r2SCAN predicts that Sr₂CuSb₂O₈ in C2/m, no. 12 has an average distance from the Sb site to its 4 nearest neighbors of 1.887 Å.

r2SCAN+rVV10 gives CoSbS3 in C2/m an average distance from the Sb site to its 4 nearest neighbors of 2.633 Å.

r2SCAN gives Ga₅AlSb₄As₂ in Cm, no. 8 an average distance from the Sb site to its 4 nearest neighbors of 2.643 Å.

r2SCAN predicts that In₅Sb₃As₂ in C2, no. 5 has an average distance from the Sb site to its 4 nearest neighbors of 2.829 Å.

HSE06 predicts that Sc₃InGa₂Al₄Sb₁₀ in C2, no. 5 has an average distance from the Sb site to its 4 nearest neighbors of 2.744 Å.